DFT results

| compound | symmetry | case | method | remark | result |
|---|---|---|---|---|---|
| the gas-phase ligand exchange WO2Cl2 + AlH3 → WH(O)2Cl + AlH2Cl | - | - | ωB97X-D3(BJ) | - | W-H distance (new bond in the first product) 1.72 Å; W-H Mayer bond order (new bond in the first product) 0.97; Hirshfeld charge on the W in the first product 0.77 e; Al-Cl distance (new bond in the second product) 2.10 Å; Al-Cl Mayer bond order (new bond in the second product) 1.18; Hirshfeld charge on the Al in the second product 0.52 e |
| thermal atomic layer deposition of iridium on the Ir(111) surface from Ir(EtCp)(chd) followed by O2 | - | doses: 10 Pa for 2 s then 100 Pa for 10 s, with 5 s purges, chd: 1,3-cyclohexadiene | a mean-field microkinetic model on optB88-vdW//rev-vdW-DF2 (worse than guessing on published processes) | this model missed its lab check; the model has no sink for the precursor's carbon, so any that stays limits growth; no growth of Ir; that may be false, as this functional puts deposition too far uphill; the outcome rests on a by-product's vapour pressure, which is very unsure | net Ir growth per cycle (400 °C) -0.056 atoms/nm² |
| elementary step AlH(CH3)2Cl* + * → AlH(CH3)2* + Cl* on θ-CuAl2(001) with Al termination | - | - | RPBE//rev-vdW-DF2 | this method puts whole depositions too far uphill; an adsorbate has partly split | reaction energy (each species adsorbed separately) -0.04 eV |
| surface reaction SiClF(a) → SiCl(a) + F(a) on the Si termination of hexagonal MoSi2(10-11) | - | - | optB88-vdW//rev-vdW-DF2 | not checked against measurements | reaction energy (each species adsorbed separately) 0.03 eV |
| reaction Ni(iPr-dad)2(g) + 1/3 Si3H8(g) → NiSi(s) + 10/3 CH3CHCH2(g) + 2 CH3CN(g) + 2 HCN(g) + 10/3 H2(g) | - | iPr-dad: 1,4-diisopropyl-1,4-diazabutadiene | ωB97M-V with measured sublimation enthalpies and rev-vdW-DF2's formation energy of the solid | this method missed its lab check | reaction enthalpy at 298 K 3.60 eV |
| an isolated pair of neutral Cr and Br atoms | - | lowest electronic state found, classical scattering by the repulsive part of the potential, by centre-of-mass energy | scalar-relativistic r²SCAN | not checked against measurements | momentum-transfer cross section (at 100 eV) 3.93 Å²; momentum-transfer cross section (at 300 eV) 2.40 Å²; momentum-transfer cross section (at 1000 eV) 1.24 Å²; momentum-transfer cross section (at 3000 eV) 0.613 Å² |
| bilayer of a-HfO2 on top of a-InGa3Zn2O8 | - | Zn atom (bonded to 4 O at 1.89 to 2.12 Å; 6.2 Å into the amorphous InGa3Zn2O8 from the interface) in a stack | PBEsol ΔSCF on HSE06 geometries | atoms' shifts narrowly missed their lab check; one small model of the interface | core-level Zn 2p binding-energy shift (relative to the mean line inside the amorphous InGa3Zn2O8) 0.29 eV; initial-state part of the Zn 2p shift (relative to the mean line inside the amorphous InGa3Zn2O8) 0.31 eV; final-state (screening) part of the Zn 2p shift (relative to the mean line inside the amorphous InGa3Zn2O8) -0.02 eV |
| AlN (aluminum nitride) | #186 | oxygen on the nitrogen sublattice at a threading mixed dislocation with b = 1/3⟨11-23⟩, slip vector 1/3⟨11-23⟩, slip plane (1-100), line sense [0001], minimum-energy core found, single defect in a cell 10.0 Å long along the line | HSE06 on r²SCAN geometries | the same calculation in r2SCAN missed its lab check in Si; may not be converged with the cell's size | binding energy to the dislocation (positive if they attract, charge +1) 1.66 eV; binding energy to the dislocation (positive if they attract, charge -1) 4.63 eV |
| gaseous Mo(cod)(CO)3 | - | name: tricarbonyl(1,5-cyclooctadiene)molybdenum | binary-encounter-Bethe (BEB) theory on Hartree-Fock orbitals with an ωB97M-V threshold | not checked against measurements; Hartree-Fock's electronic state may differ from DFT's | electron-impact ionization rate coefficient (Maxwellian electrons, kT = 2 eV) 1.7e-15 m³/s; electron-impact ionization rate coefficient (Maxwellian electrons, kT = 3 eV) 9.2e-15 m³/s; electron-impact ionization rate coefficient (Maxwellian electrons, kT = 5 eV) 4.6e-14 m³/s; electron-impact ionization rate coefficient (Maxwellian electrons, kT = 10 eV) 2.2e-13 m³/s |
| Br-covered Ru(0001) at a coverage of 15.9 Br atoms/nm², starting from the clean surface | - | 0.76 nm^2 surface supercell | r²SCAN+rVV10 | a rebuilt layer, which a real surface needn't reach; from a provisional projection | mean ICOHP of the intact back bonds to Ru before the modification (surface Ru bonded to 1 Br of the added atoms) -1.58 eV; mean ICOHP of the intact back bonds to Ru after the modification (surface Ru bonded to 1 Br of the added atoms) -1.61 eV |
| amorphous multicomponent oxide with In, Ga and Zn cations in a mole ratio of 1:3:2 | - | O atom (neighbours Zn at 1.96 Å (which has 5 O), Zn at 2.05 Å (5 O), Zn at 2.05 Å (5 O), In at 2.11 Å (6 O)), pristine structure from quench run 3, 1 eV line broadening, absolute energy scale set by the measured peak of ZnO | LAK with a full core hole on r²SCAN geometries | not checked against measurements; a learned potential made the glass | peak cross-section of the O K-edge absorption (1st of 3 peaks) 1.08 Mb; peak cross-section of the O K-edge absorption (2nd of 3 peaks) 0.57 Mb; peak cross-section of the O K-edge absorption (3rd of 3 peaks) 0.75 Mb |
| AlHF2(a) → AlHF(a) + F(a) on the W(110) facet | - | - | harmonic transition-state theory on rev-vdW-DF2 | this method missed its lab check on barriers | log10 of the forward rate constant in s⁻¹ (200 °C) 7.3; log10 of the forward rate constant in s⁻¹ (300 °C) 8.3; log10 of the forward rate constant in s⁻¹ (400 °C) 9.0; log10 of the backward rate constant in s⁻¹ (300 °C, per site at unit coverages) 10.7; log10 of the reaction probability per collision from the gas (300 °C) 0.0 |